Simulation summary

Within SevenNet-0 (machine-learned potential), Co<sub>3</sub>Ge<sub>5</sub>Ni<sub>5</sub>Si<sub>3</sub> (Pm) is found to have a mean atomic volume of 12.9 Å3/atom.

Within MACE-MPA-0 (machine-learned potential), Co<sub>4</sub>Fe (I4/mmm) is found to have a mean atomic volume of 11.2 Å3/atom.

Within DFT-LDA, BaC<sub>2</sub>Cl<sub>2</sub>N<sub>2</sub>PbS<sub>2</sub> (Pm) is found to have a mean atomic volume of 20.3 Å3/atom.

Within LAK, MgNa<sub>2</sub>S<sub>2</sub> (P-4m2) is found to have a mean atomic volume of 24.1 Å3/atom.